Relaxed structures from a DFT study of interstitial H near the interface of SiO2 on 4H-SiC(1-100)

They can include metastable forms and reference structures, such as a clean host or a free molecule. Learned potentials proposed many of the starting structures, and made any amorphous part.

A periodic cell (C80H5O69Si112, net moment 1 μB), relaxed in r2SCAN:
266
Lattice="12.3112 0 0 0 10.0772 0 -0.1149 0.7693 25.09" pbc="T T T"
C 4.618 7.193 0.143
Si 7.635 5.168 0.177
Si 4.545 5.279 0.16
C 7.771 7.074 0.196
C 1.504 7.186 0.225
H 3.051 10.032 0.163
Si 10.763 5.149 0.337
Si 1.497 5.297 0.294
C 10.753 7.041 0.362
C 6.088 4.578 1.044
Si 6.174 7.774 1.045
Si 0.006 2.656 1.131
Si 6.111 2.693 1.129
Si 3.046 2.785 1.106
C 9.165 4.546 1.115
Si 3.069 7.764 1.117
Si 9.2 2.702 1.216
C 0.009 4.542 1.152
C 3.051 4.678 1.169
Si 9.224 7.765 1.189
Si 12.294 7.767 1.168
C 3.057 9.632 1.187
C 12.247 9.645 1.179
C 6.179 9.657 1.152
C 9.204 9.661 1.17
Si 1.512 0.198 2.028
Si 4.604 0.204 2.014
C 1.547 2.091 2.011
C 4.566 2.102 1.996
C 10.77 2.09 2.041
Si 7.675 0.194 2.083
Si 10.737 0.197 2.083
C 7.646 2.091 2.063
C 6.156 7.117 2.845
Si -0.009 5.214 2.923
Si 6.12 5.218 2.866
Si 9.194 5.222 2.899
Si 3.059 5.251 2.933
C -0.012 7.112 2.928
C 3.065 7.138 2.905
C 9.214 7.117 2.94
Si 1.536 2.709 3.795
Si 4.581 2.708 3.789
Si 7.656 2.711 3.824
Si 10.787 2.725 3.803
C 1.525 4.601 3.827
C 4.596 4.598 3.795
C 7.657 4.597 3.794
C 10.747 4.615 3.78
Si 7.669 7.738 3.804
Si 10.758 7.744 3.823
Si 1.525 7.751 3.81
Si 4.609 7.75 3.774
C 1.511 9.635 3.808
C 4.602 9.639 3.797
C 7.674 9.626 3.842
C 10.743 9.63 3.844
Si -0.019 0.185 4.709
Si 3.053 0.183 4.691
Si 6.127 0.179 4.707
Si 9.207 0.183 4.73
C 0.005 2.076 4.685
C 3.056 2.08 4.692
C 6.12 2.076 4.696
C 9.219 2.07 4.652
Si 1.521 5.236 5.605
Si 4.589 5.22 5.574
Si 7.655 5.226 5.577
Si 10.773 5.245 5.569
C 1.515 7.127 5.595
C 4.592 7.112 5.562
C 7.663 7.118 5.583
C 10.755 7.139 5.596
Si 9.753 2.939 6.183
Si -0.005 2.727 6.457
Si 3.031 2.703 6.467
Si 6.056 2.696 6.462
C -0.014 4.62 6.496
C 3.057 4.593 6.488
C 6.119 4.581 6.462
C 9.212 4.666 6.474
Si 3.055 7.738 6.475
Si 6.12 7.725 6.467
Si 9.205 7.745 6.486
Si -0.028 7.75 6.494
C 3.037 9.625 6.473
C 6.104 9.601 6.476
C 9.192 9.65 6.51
C 12.276 9.635 6.491
H 8.32 2.297 6.917
C 4.547 2.067 7.336
C 1.502 2.08 7.355
C 10.805 2.075 7.419
Si 4.57 10.247 7.356
Si 7.62 10.202 7.397
Si 1.5 10.265 7.371
Si 10.743 10.264 7.394
C 7.446 1.985 7.472
Si 6.113 5.211 8.235
C 6.134 7.102 8.244
Si 3.048 5.216 8.279
Si 9.202 5.226 8.268
Si 12.266 5.231 8.278
C 3.053 7.112 8.266
C 9.201 7.119 8.269
C 12.266 7.122 8.284
Si 1.476 2.694 9.128
Si 4.572 2.693 9.093
C 7.647 4.581 9.101
Si 4.612 7.721 9.144
C 4.583 9.607 9.127
Si 7.623 2.698 9.176
Si 10.742 2.713 9.191
C 1.484 4.584 9.152
C 4.599 4.583 9.171
C 10.723 4.602 9.206
Si 1.505 7.74 9.152
Si 7.663 7.726 9.163
Si 10.722 7.745 9.184
C 1.491 9.627 9.154
C 7.66 9.601 9.168
C 10.745 9.634 9.175
C 3.034 2.04 9.927
C 6.075 2.057 9.999
C 9.181 2.069 10.022
Si 3.046 10.22 10.015
Si 6.109 10.248 10.014
C -0.027 2.094 10.113
Si -0.034 10.267 10.086
Si 9.202 10.26 10.05
Si 1.476 5.228 10.921
Si 7.636 5.22 10.854
C 1.509 7.119 10.932
C 4.653 7.103 10.933
C 7.669 7.114 10.947
Si 4.637 5.209 10.988
Si 10.71 5.25 11.019
C 10.702 7.143 10.994
Si 3.021 2.69 11.625
Si 6.043 2.664 11.744
Si 9.197 2.673 11.801
C 9.113 4.549 11.778
C 3.023 4.579 11.753
Si 3.099 7.688 11.779
Si -0.04 7.757 11.811
Si 6.162 7.786 11.842
C 3.06 9.559 11.8
C 6.122 9.66 11.78
C 9.208 9.682 11.843
Si -0.027 2.747 11.932
C 6.195 4.537 11.87
C -0.055 4.643 11.93
Si 9.165 7.805 11.881
C -0.031 9.619 11.883
C 4.494 2.076 12.615
C 7.591 2.104 12.642
C 1.595 2.041 12.66
C 10.722 2.077 12.721
Si 1.554 10.213 12.694
Si 4.574 10.262 12.669
Si 7.636 10.315 12.685
Si 10.75 10.281 12.795
O 8.692 4.933 13.152
O 3.271 6.918 13.236
O 12.229 7.099 13.315
Si 7.149 4.439 13.534
Si 2.978 5.326 13.46
O 6.373 7.476 13.471
O 8.965 7.549 13.515
Si 0.068 5.5 13.617
H 10.652 2.468 13.746
O 7.305 2.825 13.897
O 2.098 2.514 13.965
Si 3.742 2.763 14.143
H 4.605 9.8 14.072
O 1.549 5.241 14.2
O 1.708 9.708 14.226
O 7.6 9.703 14.2
O 3.989 4.392 14.337
Si 7.646 8.073 14.345
O 10.812 9.816 14.368
O 11.363 5.081 14.798
O 6.648 5.112 14.878
O 4.182 2.063 15.505
O 2.784 7.733 15.743
Si 1.748 8.989 15.67
O 7.64 7.793 15.939
Si 11.177 9.399 15.896
O 0.224 8.506 15.966
Si 11.316 4.676 16.364
Si 6.099 5.154 16.395
O 11.004 3.088 16.452
O 5.066 6.405 16.455
O 9.945 8.66 16.603
O 11.505 0.606 16.803
Si 3.979 7.522 16.833
O 2.266 10.089 16.757
Si 4.183 2.833 16.93
O 5.476 3.775 16.967
O 2.944 3.861 17.088
O 0.433 4.928 17.129
O 10.104 5.448 17.083
O 4.613 9.023 17.098
Si 8.496 8.34 17.244
O 7.402 5.265 17.297
Si 11.689 2.028 17.467
O 0.929 2.421 17.702
Si 3.573 10.143 17.729
Si 1.519 3.927 17.828
O 4.153 1.568 17.95
Si 8.79 5.528 18.025
O 7.768 9.633 17.956
O 3.245 7.093 18.218
O 8.671 7.139 18.356
O 11.03 2.145 18.932
O 8.901 4.359 19.162
O 3.172 9.583 19.198
O 1.796 4.336 19.364
Si 8.02 10.199 19.492
Si 3.33 8.003 19.56
O 9.596 9.787 19.603
O 7.893 1.781 19.779
O 4.818 7.768 20.138
Si 8.565 3.239 20.322
O 11.694 8.148 20.337
Si 11.285 2.154 20.533
O 2.087 7.585 20.477
O 7.017 9.31 20.464
Si 10.675 9.368 20.729
Si 1.205 4.334 20.867
O 0.206 3.072 21.017
O 11.544 10.709 21.034
O 9.908 2.778 21.108
O 0.381 5.726 21.065
Si 0.607 7.333 21.069
Si 6.114 8.06 21.056
O 6.937 6.667 21.224
O 7.785 4.171 21.438
O 2.449 4.144 21.925
O 9.674 8.979 21.929
Si 7.804 5.644 22.153
O 9.243 6.427 22.339
O 5.498 8.335 22.52
O 0.615 7.899 22.57
Si 9.376 7.895 23.057
O 2.944 8.961 23.098
Si 2.761 4.509 23.472
Si 1.414 8.793 23.632
Si 4.481 8.927 23.602
O 4.112 5.42 23.737
O 7.313 5.473 23.703
O 0.779 10.307 23.67
O 4.973 10.493 23.728
O 7.654 0.899 23.848
O 10.502 0.878 23.879
O 1.477 5.427 23.885
O 7.999 8.244 23.892
H 10.702 5.502 24.016
O 10.652 8.134 24.034
Si 11.995 1.043 24.549
Si 6.179 1.117 24.546
O 2.878 3.263 24.549
Si 9.077 1.211 24.59
O -0.068 2.661 24.739
O 5.968 2.727 24.738
O 9.079 2.833 24.802

A periodic cell (C80H5O69Si112, charge +1), relaxed in r2SCAN:
266
Lattice="12.3112 0 0 0 10.0772 0 -0.1149 0.7693 25.09" pbc="T T T"
C 4.609 7.198 0.145
Si 7.629 5.173 0.174
Si 4.532 5.284 0.16
C 7.765 7.078 0.197
C 1.493 7.188 0.231
H 3.032 10.034 0.162
Si 10.756 5.15 0.339
Si 1.484 5.298 0.301
C 10.746 7.041 0.367
C 6.08 4.584 1.047
Si 6.165 7.78 1.036
Si 6.101 2.701 1.124
Si 12.301 2.658 1.149
Si 3.029 2.791 1.109
C 9.159 4.549 1.122
Si 3.059 7.768 1.114
C 6.171 9.664 1.149
Si 9.193 2.705 1.214
C -0.005 4.543 1.169
C 3.039 4.684 1.177
Si 9.218 7.766 1.188
Si 12.286 7.766 1.173
C 3.043 9.636 1.187
C 12.238 9.645 1.186
C 9.198 9.661 1.17
Si 1.5 0.201 2.03
Si 4.592 0.213 1.996
C 1.533 2.093 2.025
C 4.556 2.11 1.995
Si 7.672 0.198 2.069
Si 10.728 0.194 2.086
C 7.639 2.094 2.06
C 10.748 2.088 2.067
C 6.149 7.124 2.845
Si 6.114 5.223 2.861
Si 9.189 5.221 2.904
Si 12.287 5.207 2.939
Si 3.045 5.259 2.935
C 3.057 7.148 2.913
C 9.209 7.119 2.947
C 12.288 7.109 2.939
Si 1.515 2.712 3.806
Si 4.564 2.726 3.779
Si 7.665 2.723 3.812
Si 10.749 2.712 3.826
C 1.516 4.601 3.837
C 4.586 4.61 3.796
C 7.65 4.606 3.794
C 10.732 4.599 3.813
Si 7.661 7.738 3.792
Si 10.751 7.74 3.831
Si 1.514 7.751 3.817
Si 4.607 7.758 3.765
C 1.501 9.639 3.816
C 4.593 9.65 3.792
C 7.664 9.637 3.842
C 10.737 9.629 3.85
Si 6.107 0.26 4.626
Si 3.044 0.19 4.685
Si 9.211 0.197 4.728
Si 12.283 0.19 4.717
C 3.049 2.084 4.693
C 6.115 2.117 4.677
C 9.203 2.091 4.716
C 12.286 2.087 4.708
Si 1.506 5.222 5.611
Si 4.579 5.205 5.573
Si 7.671 5.212 5.578
Si 10.744 5.229 5.592
C 1.51 7.118 5.604
C 4.58 7.113 5.563
C 7.66 7.117 5.593
C 10.745 7.122 5.607
H 6.917 9.012 5.935
Si -0.028 2.708 6.482
Si 3.046 2.695 6.466
Si 6.133 2.708 6.458
Si 9.225 2.717 6.49
C 3.055 4.586 6.495
C 6.122 4.596 6.466
C 9.211 4.603 6.483
C 12.272 4.597 6.497
Si 6.089 7.567 6.506
Si -0.03 7.742 6.504
Si 3.043 7.732 6.486
Si 9.218 7.743 6.502
C -0.023 9.63 6.494
C 3.058 9.621 6.468
C 9.215 9.64 6.506
C 6.187 9.669 6.454
C 4.607 2.051 7.32
Si 7.729 0.242 7.424
C 1.505 2.076 7.358
C 7.677 2.106 7.363
C 10.757 2.09 7.398
Si 4.57 10.239 7.362
Si 1.51 10.261 7.378
Si 10.765 10.269 7.401
Si 3.055 5.213 8.286
Si 6.125 5.198 8.254
Si 9.216 5.228 8.27
Si 12.266 5.224 8.285
C -0.035 7.118 8.289
C 3.064 7.11 8.27
C 6.144 7.101 8.272
C 9.215 7.122 8.272
Si 1.493 2.694 9.133
Si 4.601 2.69 9.088
Si 7.674 2.716 9.144
C 7.664 4.597 9.108
C 4.613 9.604 9.114
Si 10.76 2.714 9.194
C 1.493 4.584 9.153
C 4.609 4.58 9.169
C 10.732 4.605 9.215
Si 1.514 7.738 9.161
Si 4.613 7.72 9.161
Si 7.69 7.748 9.166
Si 10.739 7.748 9.194
C 1.51 9.625 9.154
C 7.689 9.636 9.157
C 10.763 9.638 9.179
C 3.06 2.041 9.916
C 6.118 2.067 9.967
C 9.205 2.08 10.031
Si 3.065 10.223 10.014
Si 6.137 10.264 10.01
C -0.008 2.095 10.113
Si -0.015 10.269 10.094
Si 9.232 10.275 10.067
Si 1.487 5.231 10.927
Si 7.652 5.235 10.861
C 1.522 7.122 10.936
C 4.668 7.106 10.936
C 7.685 7.134 10.943
Si 4.651 5.211 10.995
Si 10.725 5.256 11.03
C 10.716 7.149 10.999
Si 3.042 2.694 11.621
Si 6.072 2.673 11.728
Si 9.218 2.684 11.811
C 3.037 4.583 11.75
C 9.127 4.561 11.785
Si 3.112 7.692 11.786
Si -0.025 7.761 11.82
Si 6.178 7.798 11.843
C 3.083 9.564 11.792
C 6.142 9.671 11.769
C 9.228 9.692 11.848
Si -0.008 2.752 11.938
C 6.211 4.547 11.865
C -0.04 4.647 11.933
Si 9.182 7.815 11.889
C -0.013 9.624 11.886
C 4.52 2.084 12.598
C 7.61 2.112 12.64
C 1.618 2.043 12.655
C 10.742 2.085 12.726
Si 1.574 10.216 12.697
Si 4.596 10.272 12.663
Si 7.654 10.324 12.687
Si 10.77 10.289 12.806
O 8.701 4.942 13.155
O 3.286 6.92 13.235
O 12.244 7.101 13.319
Si 7.159 4.446 13.54
Si 2.993 5.329 13.464
O 6.385 7.486 13.466
O 8.975 7.556 13.516
Si 0.082 5.503 13.628
H 10.677 2.476 13.752
O 7.311 2.83 13.892
O 2.128 2.517 13.953
Si 3.772 2.767 14.139
H 4.629 9.808 14.064
O 1.565 5.24 14.201
O 1.733 9.701 14.22
O 7.609 9.71 14.197
O 4.013 4.396 14.327
Si 7.656 8.08 14.351
O 10.826 9.818 14.37
O 11.374 5.082 14.801
O 6.652 5.122 14.877
O 4.211 2.066 15.497
O 2.795 7.731 15.743
Si 1.762 8.988 15.672
O 7.647 7.8 15.94
Si 11.188 9.4 15.904
O 0.237 8.508 15.96
Si 11.329 4.676 16.37
Si 6.11 5.157 16.401
O 11.016 3.088 16.451
O 5.075 6.405 16.46
O 9.951 8.662 16.601
O 11.517 0.607 16.806
Si 3.987 7.52 16.839
O 2.28 10.094 16.75
Si 4.199 2.831 16.929
O 5.489 3.776 16.966
O 2.955 3.854 17.08
O 0.45 4.927 17.125
O 10.12 5.451 17.09
O 4.622 9.021 17.101
Si 8.504 8.344 17.25
O 7.42 5.267 17.289
Si 11.697 2.03 17.472
O 0.936 2.421 17.71
Si 3.583 10.143 17.729
Si 1.533 3.925 17.827
O 4.168 1.566 17.945
Si 8.803 5.531 18.028
O 7.771 9.636 17.957
O 3.248 7.093 18.222
O 8.679 7.142 18.358
O 11.03 2.145 18.932
O 8.905 4.365 19.168
O 3.175 9.585 19.197
O 1.809 4.339 19.363
Si 8.02 10.205 19.493
Si 3.33 8.006 19.562
O 9.595 9.791 19.607
O 7.894 1.786 19.781
O 4.816 7.771 20.148
Si 8.567 3.242 20.323
O 11.692 8.151 20.339
Si 11.285 2.156 20.532
O 2.087 7.593 20.483
O 7.017 9.315 20.468
Si 10.676 9.373 20.73
Si 1.205 4.337 20.86
O 0.208 3.074 21.013
O 11.545 10.712 21.04
O 9.909 2.779 21.112
O 0.383 5.729 21.062
Si 0.606 7.336 21.065
Si 6.114 8.066 21.057
O 6.94 6.674 21.232
O 7.787 4.173 21.444
O 2.442 4.146 21.93
O 9.676 8.982 21.935
Si 7.803 5.644 22.153
O 9.242 6.426 22.356
O 5.501 8.341 22.527
O 0.607 7.896 22.573
Si 9.376 7.898 23.058
O 2.935 8.962 23.105
Si 2.745 4.51 23.473
Si 1.403 8.793 23.63
Si 4.474 8.931 23.596
O 4.096 5.421 23.746
O 7.307 5.473 23.707
O 0.775 10.31 23.681
O 4.96 10.499 23.732
O 7.647 0.907 23.849
O 10.497 0.876 23.881
O 1.461 5.423 23.897
O 8.001 8.255 23.901
H 10.7 5.496 24.021
O 10.65 8.137 24.043
Si 6.17 1.124 24.537
Si 11.987 1.044 24.552
Si 9.072 1.213 24.584
O 2.861 3.265 24.558
O 5.96 2.734 24.739
O -0.09 2.663 24.762
O 9.082 2.835 24.806

A periodic cell (C80H5O69Si112, charge -1), relaxed in r2SCAN:
266
Lattice="12.3112 0 0 0 10.0772 0 -0.1149 0.7693 25.09" pbc="T T T"
C 4.607 7.196 0.145
Si 7.629 5.171 0.189
Si 4.535 5.283 0.173
C 7.767 7.076 0.193
C 1.496 7.19 0.24
H 3.022 10.026 0.157
Si 1.485 5.301 0.318
Si 10.753 5.153 0.357
C 10.746 7.043 0.377
C 6.08 4.57 1.039
Si 6.169 7.77 1.046
Si 6.101 2.694 1.128
Si 3.034 2.792 1.127
C 9.158 4.549 1.129
Si 3.067 7.767 1.147
Si 9.188 2.706 1.226
Si 12.3 2.658 1.164
C -0.005 4.543 1.176
C 3.04 4.685 1.183
Si 9.213 7.762 1.21
Si 12.286 7.766 1.189
C 3.043 9.637 1.184
C 12.239 9.646 1.192
C 6.173 9.659 1.156
C 9.203 9.659 1.169
Si 1.506 0.2 2.043
Si 4.588 0.215 2.013
C 1.533 2.095 2.033
C 4.557 2.112 1.996
Si 7.678 0.201 2.083
Si 10.727 0.191 2.098
C 7.637 2.096 2.059
C 10.747 2.088 2.073
C 6.158 7.088 2.802
Si 6.116 5.214 2.866
Si 9.178 5.232 2.922
C 12.291 7.111 2.946
C 3.079 7.153 2.93
Si 12.288 5.212 2.953
Si 3.058 5.27 2.952
C 9.194 7.122 2.958
Si 1.519 2.717 3.82
Si 4.583 2.706 3.802
Si 7.647 2.701 3.832
Si 10.744 2.713 3.837
C 1.517 4.605 3.841
C 4.591 4.597 3.805
C 7.648 4.59 3.801
C 10.732 4.599 3.817
Si 10.739 7.736 3.834
Si 1.531 7.751 3.822
Si 4.681 7.788 3.825
Si 7.597 7.771 3.849
C 1.499 9.641 3.822
C 4.559 9.683 3.778
C 7.714 9.665 3.823
C 10.746 9.627 3.854
Si 3.045 0.196 4.692
Si 9.215 0.194 4.729
Si 12.284 0.187 4.72
C 3.043 2.09 4.704
C 6.116 2.064 4.691
C 9.209 2.089 4.722
C 12.285 2.087 4.712
H 6.127 8.366 4.668
Si 6.128 10.197 4.7
Si 1.508 5.23 5.617
Si 4.583 5.22 5.587
Si 7.667 5.22 5.589
Si 10.738 5.229 5.598
C 1.508 7.124 5.611
C 4.558 7.09 5.599
C 7.707 7.087 5.614
C 10.753 7.119 5.612
Si 6.125 2.697 6.449
Si 6.133 7.767 6.402
Si 3.04 2.705 6.475
Si 9.213 2.707 6.494
Si 12.277 2.708 6.486
C 3.046 4.587 6.502
C 6.121 4.586 6.466
C 9.212 4.588 6.489
C 12.27 4.597 6.502
Si -0.03 7.744 6.499
Si 3.054 7.736 6.485
Si 9.213 7.739 6.493
C -0.03 9.632 6.5
C 3.048 9.632 6.48
C 9.214 9.633 6.505
C 6.133 9.659 6.517
C 4.585 2.082 7.332
C 1.495 2.078 7.365
C 7.669 2.084 7.358
C 10.754 2.086 7.403
Si 1.509 10.261 7.374
Si 4.591 10.265 7.359
Si 7.671 10.269 7.376
Si 10.75 10.265 7.396
Si 6.123 5.237 8.226
C 6.144 7.125 8.23
Si 3.054 5.224 8.281
Si 9.209 5.23 8.263
Si 12.262 5.228 8.283
C -0.037 7.121 8.293
C 3.057 7.119 8.28
C 9.216 7.123 8.278
Si 1.487 2.698 9.13
Si 4.594 2.708 9.078
Si 7.663 2.711 9.12
C 7.655 4.598 9.101
Si 4.629 7.732 9.132
Si 7.667 7.748 9.142
C 4.593 9.617 9.131
Si 10.751 2.714 9.188
C 1.488 4.588 9.156
C 4.609 4.597 9.171
C 10.728 4.606 9.217
Si 1.514 7.744 9.158
Si 10.731 7.749 9.188
C 1.501 9.63 9.162
C 7.684 9.635 9.154
C 10.757 9.638 9.182
C 3.053 2.048 9.92
C 6.11 2.072 9.963
C 9.196 2.081 10.028
Si 3.06 10.227 10.011
Si 6.129 10.264 9.994
Si 9.216 10.273 10.05
C -0.015 2.099 10.117
Si -0.024 10.272 10.086
Si 7.647 5.238 10.844
Si 1.484 5.236 10.92
C 1.517 7.127 10.942
C 4.664 7.115 10.932
C 7.681 7.135 10.941
Si 4.648 5.223 10.978
Si 10.718 5.259 11.021
C 10.713 7.152 11.003
Si 3.036 2.7 11.613
Si 6.068 2.677 11.712
Si 9.208 2.688 11.796
C 3.034 4.588 11.75
C 9.121 4.564 11.78
Si 3.112 7.697 11.778
Si -0.03 7.764 11.817
Si 6.173 7.801 11.831
C 3.072 9.569 11.802
C 6.138 9.676 11.769
C 9.221 9.694 11.846
Si -0.016 2.755 11.93
C 6.207 4.551 11.862
C -0.045 4.65 11.935
Si 9.174 7.817 11.877
C -0.02 9.627 11.89
C 4.516 2.09 12.595
C 7.603 2.117 12.637
C 1.611 2.05 12.654
C 10.733 2.089 12.723
Si 1.567 10.223 12.69
Si 4.591 10.276 12.655
Si 7.647 10.329 12.677
Si 10.76 10.293 12.794
O 8.698 4.944 13.155
O 3.281 6.927 13.238
O 12.241 7.107 13.325
Si 7.153 4.449 13.521
Si 2.99 5.334 13.453
O 6.38 7.495 13.467
O 8.974 7.563 13.516
Si 0.083 5.507 13.616
H 10.663 2.48 13.748
O 7.307 2.837 13.892
O 2.122 2.52 13.958
Si 3.766 2.774 14.125
H 4.625 9.824 14.063
O 1.563 5.246 14.203
O 1.715 9.723 14.228
O 7.608 9.721 14.197
O 4.004 4.402 14.333
Si 7.653 8.09 14.338
O 10.82 9.83 14.372
O 11.381 5.09 14.805
O 6.651 5.123 14.87
O 4.2 2.076 15.494
O 2.79 7.744 15.743
Si 1.755 9.001 15.666
O 7.646 7.81 15.935
Si 11.184 9.41 15.896
O 0.233 8.518 15.971
Si 11.329 4.684 16.367
Si 6.107 5.164 16.385
O 11.016 3.096 16.455
O 5.074 6.414 16.456
O 9.953 8.671 16.607
O 11.512 0.614 16.81
Si 3.985 7.531 16.831
O 2.275 10.098 16.757
Si 4.192 2.842 16.919
O 5.482 3.788 16.965
O 2.95 3.865 17.089
O 0.442 4.933 17.141
O 10.116 5.455 17.087
O 4.622 9.032 17.095
Si 8.502 8.35 17.242
O 7.411 5.273 17.286
Si 11.696 2.036 17.473
O 0.936 2.426 17.713
Si 3.583 10.152 17.725
Si 1.53 3.932 17.837
O 4.165 1.577 17.941
Si 8.796 5.535 18.022
O 7.774 9.639 17.962
O 3.25 7.106 18.217
O 8.675 7.145 18.351
O 11.031 2.155 18.933
O 8.901 4.363 19.156
O 3.186 9.594 19.197
O 1.811 4.34 19.373
Si 8.025 10.203 19.5
Si 3.341 8.013 19.561
O 9.601 9.795 19.611
O 7.895 1.788 19.781
O 4.832 7.775 20.127
Si 8.564 3.249 20.324
O 11.708 8.164 20.333
Si 11.286 2.164 20.536
O 2.097 7.598 20.478
O 7.021 9.316 20.472
Si 10.683 9.376 20.737
Si 1.21 4.347 20.876
O 0.205 3.087 21.013
O 11.55 10.721 21.034
O 9.908 2.788 21.108
O 0.388 5.742 21.057
Si 0.617 7.349 21.075
Si 6.115 8.066 21.067
O 6.941 6.674 21.23
O 7.785 4.182 21.434
O 2.44 4.154 21.941
O 9.687 8.976 21.933
Si 7.81 5.652 22.163
O 9.252 6.431 22.333
O 5.479 8.334 22.519
O 0.616 7.912 22.573
Si 9.384 7.895 23.067
O 2.934 8.972 23.103
Si 2.743 4.517 23.495
Si 4.471 8.929 23.615
O 4.096 5.426 23.746
O 7.323 5.473 23.707
Si 1.408 8.799 23.654
O 0.77 10.314 23.682
O 4.976 10.491 23.724
O 7.654 0.903 23.851
O 10.501 0.883 23.877
O 1.458 5.433 23.901
O 8.001 8.238 23.884
H 10.698 5.507 24.035
O 10.656 8.134 24.046
Si 11.986 1.045 24.568
Si 6.177 1.115 24.555
Si 9.077 1.211 24.599
O 2.856 3.268 24.564
O 5.961 2.725 24.736
O -0.089 2.665 24.768
O 9.088 2.835 24.811
